Cs2RbIrBr6 [Fm-3m] by r2SCAN+rVV10 → convex hull distance ΔE_hull 34 meV/atom, cohesive energy (E_coh) 3.25 eV per atom, calculated density 4.76 g/cm^3, DFT+SOC formation energy -1.365 eV per atom
Cu₃Mn₂O₈ [P1̄] by r2SCAN+U → CBM effective mass 4.10 mₑ
TlCaLaBr₆ [P3̄1c] by r2SCAN+rVV10 → ⟨V_Bader⟩(Tl) 33.4 Å3, ⟨V_Bader⟩(Ca) 13.7 Å3, ⟨V_Bader⟩(La) 21.8 Å3, ⟨V_Bader⟩(Br) 43.1 Å3
Pd₂VTe₆ [Pnnm] by r2SCAN+rVV10 → V-site μ_spin magnitude (incl. SOC) 1.95 Bohr magnetons
Chevrel-phase SmMo₆Se₈ by r²SCAN → average Bader charge of Sm 1.91 e, average Bader charge of Mo 0.82 e, average Bader charge of Se -0.85 e
Pu₃SnH [Pm3̄m], 119Sn nuclear gamma resonance (NGR) spectrum by r²SCAN → δ(Sn) relative to CaSnO₃ or SnO₂ 1.69 mm/s, nuclear quadrupole splitting of Sn 0.00 mm/s
K₂Mn(SeO₄)₂·2H₂O [P1̄] by r2SCAN+U → formation energy per atom -1.38 eV per atom
Ba₅Sb₂P [Pnma], 121Sb nuclear gamma resonance (NGR) spectrum by r2SCAN+rVV10 → δIS (Sb, rel. to InSb) 1.21 mm/s, Sb quadrupole coupling constant -2.04 mm/s, zz component of the Sb electric-field-gradient tensor in its principal axis system 4.66 ×10²¹ V/m², antimony electric field gradient (EFG) asymmetry parameter 0.32
Ba2CeAlS5 [Cmc21] by r2SCAN+rVV10 → largest local spin moment inside an integration sphere 0.98 Bohr magnetons, E(best non-AM order) − E(best AM order) -0.9 meV per magnetic atom
Sr₂MnPd₃Sn₄ [P4̄m2] by r²SCAN → occupation n_5p per Sn atom 3.1, occupied Sn 5p band center relative to the Fermi level -2.57 eV
Mn2Co [Imma] by r²SCAN → plasma frequency ωp 3.15 eV, Fermi-surface rms average of vF 3.08 ×10⁵ m/s, resistivity–mean free path product (ρλ) 17.5 ×10⁻¹⁶ Ω m², lowest plasma frequency ωp 1.79 eV, plasma frequency along the direction where it is highest 4.08 eV, best-axis ρλ 10.3 ×10⁻¹⁶ Ω m²
Ta12WO33 [C2] by r²SCAN → single-crystal elastic constant C11 334 GPa, single-crystal elastic constant C12 130 GPa, single-crystal elastic constant C13 89.9 GPa, single-crystal elastic constant C22 365 GPa, single-crystal elastic constant C23 115 GPa, single-crystal elastic constant C33 344 GPa
BaRu₂Al₉ [P6/mmm] by r²SCAN → occupation n_5p per Ba atom 5.9, occupied Ba 5p band center relative to the Fermi level -13.73 eV, occupation n_4d per Ru atom 7.8, occupied Ru 4d band center relative to the Fermi level -2.73 eV, occupation n_3p per Al atom 2.1, occupied Al 3p band center relative to the Fermi level -3.11 eV
Sr₄CuRu₃O₁₂ [Im3̄m] by r²SCAN → calculated density 6.21 g/cm^3
Y₂Ag₂USe₆ [P1̄] by r2SCAN+rVV10 → Nv at room temperature 2.6e+20 per cm³, ΔE to next VB (same spin) 0.01 eV, absolute energy difference between the majority- and minority-spin VBMs 0.45 eV
TiNbAuAl [Pmmm] by r²SCAN → N(EF) with SOC 0.72 per eV per atom